crystal  case  method  remark  result
a-InGaZnO4 obtained at a quenching rate of 270 K ps⁻¹  O atom (neighbours Ga at 1.84 Å (which has 4 O), Ga at 1.95 Å (5 O), In at 2.13 Å (5 O)), defect-free, quenched sample 3, 1 eV broadening, energy scale calibrated to ZnO's measured peak  r²SCAN with half a core hole  such values missed their lab check; a learned potential made the glass  onset of the O K-edge absorption (where the cross-section reaches 0.25 Mb) 532.13 eV; centroid of the O K-edge absorption (over 528 to 548 eV) 539.10 eV; peak energy of the O K-edge absorption (1st of 4 peaks) 534.0 eV; peak energy of the O K-edge absorption (2nd of 4 peaks) 535.5 eV; peak energy of the O K-edge absorption (3rd of 4 peaks) 537.4 eV; peak energy of the O K-edge absorption (4th of 4 peaks) 545.0 eV
amorphous In-Ga-Zn-O (In:Ga:Zn = 1:3:6)  O atom (neighbours Ga at 1.90 Å (which has 4 O), Zn at 1.96 Å (3 O), Zn at 2.03 Å (5 O), Zn at 2.07 Å (3 O); 2.93 Å from the defect) at an O vacancy (charge 0; the missing O was bonded to 1 Ga and 3 Zn; nearest metals Ga at 1.6 Å, Zn at 1.6 Å, Zn at 1.9 Å, Zn at 2.5 Å and Zn at 3.3 Å), 1 eV broadening, energy scale calibrated to ZnO's measured peak  r²SCAN with half a core hole  such values missed their lab check; a learned potential made the glass  onset of the O K-edge absorption (where the cross-section reaches 0.25 Mb) 532.19 eV; centroid of the O K-edge absorption (over 528 to 548 eV) 539.10 eV; peak energy of the O K-edge absorption (1st of 2 peaks) 537.7 eV; peak energy of the O K-edge absorption (2nd of 2 peaks) 545.8 eV
amorphous In-Ga-Zn-O (In:Ga:Zn = 1:1:2)  O atom (neighbours Ga at 1.83 Å (which has 4 O), Zn at 1.92 Å (4 O), Zn at 1.95 Å (4 O)), defect-free, quenched sample 4, 1 eV broadening, energy scale calibrated to ZnO's measured peak  r²SCAN with a full core hole  such values missed their lab check; a learned potential made the glass  onset of the O K-edge absorption (where the cross-section reaches 0.25 Mb) 532.09 eV; centroid of the O K-edge absorption (over 528 to 548 eV) 538.42 eV; peak energy of the O K-edge absorption (the only peak) 535.1 eV
a-InGaO (In:Ga = 3:1)  O atom (neighbours Ga at 1.91 Å (which has 4 O), Ga at 1.98 Å (4 O), In at 2.23 Å (5 O), In at 2.27 Å (5 O)), defect-free, quenched sample 1, 1 eV broadening, energy scale calibrated to ZnO's measured peak  r²SCAN with a full core hole  such values missed their lab check; a learned potential made the glass  onset of the O K-edge absorption (where the cross-section reaches 0.25 Mb) 532.64 eV; centroid of the O K-edge absorption (over 528 to 548 eV) 538.36 eV; peak energy of the O K-edge absorption (1st of 2 peaks) 535.5 eV; peak energy of the O K-edge absorption (2nd of 2 peaks) 538.4 eV